Computed values

With HSE06 with spin-orbit coupling where it matters, averaged at 300 K, over all directions, we obtain for Cd$_{2}$PCl$_{2}$ (P2$_{1}$/c) an avg. m$_{h}$* at the HSE06 level of 0.57 m_0.

With DFT-r2SCAN, we obtain for Zn$_{7}$Be$_{8}$RuS$_{16}$ (P1) (remark: the magnetic order is undecided) a net magnetic moment μ of 0.06 μ_B/atom.

With DFT-r2SCAN, we obtain for a (10$\bar{1}$)-oriented Bi$_{5}$Ir$_{2}$O$_{12}$ surface (C2/m) a non-dissociative H$_{2}$ adsorption energy with the r2SCAN functional of -0.08 eV.

With r2SCAN+U, we obtain for TmMn2O6 (P-31m) (remark: 4f moments left out) a net magnetic moment μ of 0.56 μ_B/atom.

Calculations on a (102)-oriented W$_{3}$Cr$_{5}$ surface (Amm2) (spin-unpolarized) with DFT-PBEsol yield a γ$_{surf}$ of 3.61 J m⁻².

Calculations on Sr$_{4}$Cu$_{2}$O$_{7}$ (P2$_{1}$/c) with DFT-r2SCAN yield a modulus of elasticity in shear of 61 GPa and a modulus of elasticity of 153 GPa.

With DFT-r2SCAN, we obtain for the (010) surface of TaWB (Cmcm) (slab: large) an adsorption energy of CO calculated with the r²SCAN functional of -1.37 eV.

With r2SCAN+rVV10, we obtain for zircon lutetium orthovanadate an E$_{form}$ of -3.29 eV atom⁻¹.

Calculations on interstitial H in B4C (Cm) with the study of a defect (r2SCAN, against HSE06's band edges) yield a defect formation energy at mid-gap under the most favorable growth conditions of 2.42 eV.

With DFT-r2SCAN, we obtain for Cu$_{2}$Ag$_{3}$Al (P$\bar{6}$2m) an average volume per atom of 14.9 Å3/atom.

With vdW-DF-cx, we obtain for the (0001) surface of Ta2CTe2 (P-3m1) a WF of 4.37 eV.

With DFT-r2SCAN, we obtain for Sr$_{6}$In$_{2}$N (Fm$\bar{3}$m) a modulus of elasticity in shear of 17 GPa and a modulus of elasticity of 41 GPa.

Calculations on the (210) surface of Tl4Nb4O13 (F-43m) with r2SCAN+rVV10 yield a γ$_{surf}$ of 0.92 J m⁻².

Calculations on a (11$\bar{2}$1)-oriented Y$_{2}$Ge$_{3}$O$_{9}$ surface (P6$_{3}$/mcm) with DFT-r2SCAN yield a γ$_{surf}$ of 0.79 J m⁻².

Calculations on interstitial Ca in GeSi3O8 (P3221) with r2SCAN, against HSE06's band edges yield a donor transition level below the conduction band minimum of 2.83 eV, an acceptor ionization energy of 5.44 eV and an energy separation between the deepest defect level and the nearest band edge of 2.83 eV.

Calculations on SrPt(PO$_{4}$)$_{2}$ (C2/m) with DFT-HSE06 yield a theoretical smallest direct gap of 3.82 eV.

With DFT-HSE06, we obtain for Ba$_{3}$Ga$_{2}$N$_{4}$ (Pnna) a theoretical smallest direct gap of 2.74 eV and a theoretical band gap with SOC of 2.62 eV.

Calculations on TlSnS$_{3}$ (P$\bar{1}$) with DFT-r2SCAN yield a bulk elastic modulus of 21 GPa.

With r2SCAN+U+rVV10, we obtain for wolframite-type manganese tungstate an E$_{form}$ of -2.26 eV atom⁻¹. Experiment gives MnWO4 (P2/c) a formation enthalpy of -1306 kJ/mol (298 K).

With a hydrogen-like model (on r2SCAN's band mass), we obtain for zinc replacing gallium (ZnGa) in Ga$_{4}$As$_{3}$P (P$\bar{4}$3m) (remark: a hydrogen-like estimate) an energy separation between the deepest defect level and the nearest band edge of 0.04 eV and an acceptor ionization energy of 0.04 eV.

With DFT-r2SCAN, we obtain for NbP (niobium phosphide) (P$\bar{6}$m2) a net magnetic moment μ of 0.00 μ_B/atom.

With DFT-HSE06, we obtain for Fe$_{2}$P$_{2}$O$_{7}$ (ferrous pyrophosphate) (P$\bar{1}$) a net magnetic moment μ of 0.00 μ_B/atom.

Calculations on Hf$_{3}$Au$_{4}$ (I4/mmm) with DFT-r2SCAN yield an average volume per atom of 18.9 Å3/atom.

Calculations on LiCuHfSe3 (Pnma) with DFT-r2SCAN yield an average volume per atom of 20.6 Å3/atom.

With the study of adsorption in HSE06 (starting from r2SCAN's structures), we obtain for the (110) surface of Pb2MoO5 (C2/m) an OH adsorption energy (HSE06) of 1.93 eV.

With r2SCAN+rVV10, we obtain for a (11$\bar{2}$6)-oriented RbPdCd$_{3}$ surface (R$\bar{3}$m) a WF of 3.03 eV.

With DFT-r2SCAN, we obtain for Ni$_{7}$Zn$_{2}$Ga$_{3}$ (Fmmm) a density ρ of 9.03 g cm⁻³, a signed distance to the hull of all other phases (positive above) of 17 meV/atom, an atomization energy per atom of 3.98 eV atom⁻¹ and a DOS at the Fermi level of 0.42 per eV per atom.

With RPBE, we obtain for a (10$\bar{1}$1)-oriented ZrBeB surface (P$\bar{6}$m2) an energy of oxygen adsorption with the revised Perdew–Burke–Ernzerhof (RPBE) functional of -2.709 eV.

Calculations on a (100)-oriented HfTiC surface (C2/m) with DFT-r2SCAN yield a γ$_{surf}$ of 1.81 J m⁻².

With DFT-r2SCAN, we obtain for the (201) surface of Zr8N5 (P-4m2) a γ$_{surf}$ of 2.01 J m⁻².

Calculations on RbDyO2 (R-3m) with DFT-HSE06 (remark: 4f levels left out) yield a theoretical smallest direct gap of 5.25 eV.

Calculations on CaZnGa$_{3}$ (I$\bar{4}$m2) with r2SCAN+rVV10 yield a net magnetic moment μ of 0.00 μ_B/atom.